Simulation summary

Compound; Space group; Theory; Result
Fe7Hf2; C2/m, No. 12; PBEsol; ΔH_f -0.2 eV per atom
Ni7PdPtRu3; Pmmm, No. 47; PBEsol+SOC; DOS near E_F (about ±0.4 eV) 1.750 states/eV per atom